DFT results

At the DD-PBE0 on HSE06 geometries level, Ag(Si) in diamond cubic Si in Fd-3m (charge -1, spin 1, about C3v symmetry, nucleus: Si with 4 Si at 2.35 to 2.36 Å, 6.02 Å from the atom with the most spin, mean of 3 alike) (remark: the ground state is unsure) shows a ∫(ρ↑ − ρ↓) dV over the atom's Voronoi cell of 0.020 electrons.